r2SCAN meta-GGA run on Be13Sc in No. 226 finished: net magnetic moment = 0.00 μB/atom
r²SCAN+rVV10 run on AlSe6Y3 in No. 36 finished: net magnetic moment = 0.00 μB/atom